Simulation summary

| Formula | Space group | System | Theory | Result |
|---|---|---|---|---|
| Rh₃Ir₅ | Cmmm, orthorhombic | neutral point defect v_Ir (site 3 of 3), 32-atom supercell, Ir-rich conditions | GGA-PBEsol | energy of formation 1.90 eV |
| AlZnPd₄Zr₂(101̄0) slab | P3̄m1, trigonal | thickness t = 11.1 Å | GGA-PBEsol | specific surface energy 2.18 J m⁻² |
| Pt₄Ni₃CoFe₄ | Imm2, orthorhombic | - | r²SCAN | net magnetic moment μ 1.52 μB/atom |
| YLa₄Se₅(001) slab | I4/m, tetragonal | thickness t = 11.9 Å | r²SCAN | average nearest-neighbor distance 2.941 Å; vertical distance between the film's topmost and bottommost nuclei 9.504 Å; minimum distance between any two atoms 2.816 Å |